First-principles data

At the rev-vdW-DF2 level, the TiN(100) surface with one Ti atom 4.2 Å below it replaced by Ag shows a height of Ag above the clean surface's top atoms of -4.18 Å, a displacement of Ag from the lattice site of 0.07 Å, a distance from Ag to the nearest N of 2.23 Å, a distance from Ag to the nearest Ti of 2.95 Å, a Bader charge of Ag of 0.49 e and a largest displacement of a host atom of 0.26 Å.
At the hybrid DFT (HSE06) level, a ruthenium substitutional on aluminum in AlN (charge -1, spin 1, about C3v symmetry, nucleus: Al with 4 N at 1.85 to 1.92 Å, 2.92 Å from the atom with the most spin, mean of 3 alike) (remark: the ground state is unsure; the isotropic part lacks core polarization) shows a principal ²⁷Al hyperfine value (smallest in size) of 0.56 MHz, a principal ²⁷Al hyperfine value (middle in size) of -1.62 MHz and a principal ²⁷Al hyperfine value (largest in size) of -1.75 MHz.
According to DFT (r2SCAN), a carbon substitutional on oxygen neighboring a strontium substitutional on zirconium in monoclinic ZrO2 (charge state +2, at the O site coordinated by 3 Zr at 2.05–2.16 Å) has a Bader charge of O (one atom 1.7 Å from the defect's centre) of -1.32 e, a Bader charge of O (one atom 2.3 Å from the defect's centre) of -1.31 e, a Bader charge of O (one atom 2.4 Å from the defect's centre) of -1.35 e, a Bader charge of O (one atom 2.7 Å from the defect's centre) of -1.31 e, a Bader charge of O (one atom 2.9 Å from the defect's centre) of -1.36 e and a Bader charge of O (one atom 3.0 Å from the defect's centre) of -1.32 e.
According to r²SCAN+rVV10, an O atom (in C6H15O3Ti; bonded to C and Ti, and to Ti of the surface) of the adsorbed product of the step O-H* + Ti(OEt)4 → O-Ti(OEt)3* + EtOH on hydroxylated anatase TiO2(001) slab with 4.7 terminally bound OH per nm² of surface (θ = 0.78 nm⁻²) (remark: the real surface's full reconstruction is left out; the product may have lower forms) has a bond length O-C of 1.44 Å, a bond length O-Ti of 1.98 Å, a bond length O-Ti (to the surface) of 2.00 Å and a height above the adsorbate-free surface's top heavy atom of 0.4 Å.
According to r²SCAN ΔSCF on HSE06 geometries, a Si atom (bonded to 4 O at 1.59 to 1.63 Å; 3.4 Å from the defect's centre; 2.5 Å into the amorphous SiO2 from the interface) at interstitial H (charge -1; 0.1 Å into the Si0.75Ge0.25 from the interface) in a stack of SiO2 on Si0.75Ge0.25(110) strained to Si (remark: atoms' shifts narrowly missed their lab check; one small model of the interface; the frozen core made Si's shifts 12% too large in test molecules) has a core-level Si 2p binding-energy shift (relative to the same atom without the defect) of -0.73 eV.
At the harmonic transition-state theory on r²SCAN+rVV10//rev-vdW-DF2 level, the reaction Al(dmap)(CH3)* → Al(CH3)* + dmap* on Al/Cu-terminated θ-CuAl2(101) (dmap: 1-dimethylamino-2-propoxide) (remark: the same calculation in rev-vdW-DF2 missed its lab check on barriers) shows a log10 of the forward rate constant in s⁻¹ (200 °C) of -2.0, a log10 of the forward rate constant in s⁻¹ (300 °C) of 0.7, a log10 of the forward rate constant in s⁻¹ (400 °C) of 2.7 and a log10 of the backward rate constant in s⁻¹ (300 °C, per site at unit coverages) of 5.1.
At the r²SCAN+rVV10 level, a surface O atom (bonded to H and Si, and to Ga of the adsorbate; level with the adsorbate-free surface's top heavy atom) beside the adsorbed product of the step O-GaEt2* → O-Ga(CH2CH2)* + C2H6 (earlier: GaEt3 binds at O-H and loses Et as C2H6) on (101) surface of α-cristobalite SiO2 with a single-silanol density of 4.9 nm⁻² (θ = 0.61 nm⁻²) (remark: the product may have lower forms) shows a bond length O-H of 0.97 Å, a bond length O-Si of 1.68 Å and a bond length O-Ga (to the adsorbate) of 2.10 Å.
According to r²SCAN + Landauer transport, manganese incorporated on the nickel sublattice at the Σ5 (210) symmetric tilt grain boundary about [001] in CsCl-type NiAl (solute concentration per unit boundary area: 5.45 nm⁻²) (remark: this method missed its lab check on pure metals' clean boundaries; the solute changed the boundary's structure; what a magnetic solute adds depends strongly on the functional; may not be converged) has a specific resistance of one spin channel alone (spin up) of 1.59 fΩ m² and a specific resistance of one spin channel alone (spin down) of 2.47 fΩ m².